PBEsol ΔSCF on r2SCAN geometries run on monoclinic HfO2 (P21/c), Mg on Hf's site next to Sc on Hf's site, charge -1, atom: Mg with 7 O at 2.03 to 2.30 Å, part of the defect (remark: such values missed their lab check, which had only other elements; the frozen core may make Mg's shifts 10 to 20% too large) finished: Mg 2p core-level shift with respect to Mg_Hf in the -2 charge state = 0.41 eV
PBEsol run on Si(100)-(2×1), with one OH and one H on each dimer, and every OH on the same side of the row, band of the Si-O stretch of OH bonded to Si (2 modes per cell) at the reacting site before the step O-H* + O-MoO2Cl* → (O)2MoO2* + HCl (earlier: MoO2Cl2 binds at O-H and loses Cl as HCl), 1.2 nm² cell (remark: not checked against measurements; another conformer than in r2SCAN+rVV10; rough, from few k-points) finished: IR intensity per cell summed over both in-plane directions = 110 km/mol
r2SCAN run on beta-silicon nitride, carbon–hafnium defect pair (C_Si–Hf_Si), net spin 1 μB at charge -1 and 0 μB at charge -2 (remark: it has rearranged away from the named sites; such energies were too low in their lab check) finished: vertical emission energy for radiative electron capture at charge state -1 = 0.06 eV, E_abs for hole photoemission to the valence band from q = -1 (vertical) = 4.92 eV
HSE06 run on gallium nitride, lithium–manganese defect pair (Li_Ga–Mn_Ga), charge 0, spin 1, about Cs symmetry, nucleus: Mn with 4 N at 1.71 to 1.84 Å, part of the defect and with the most spin finished: Voronoi atomic spin population ρ = 2.192 electrons, site-projected net spin of s character (PAW sphere) = 0.015 electrons, PAW-sphere p spin population of the atom = -0.003 electrons, N_d↑ − N_d↓ in the atom's PAW sphere = 2.150 electrons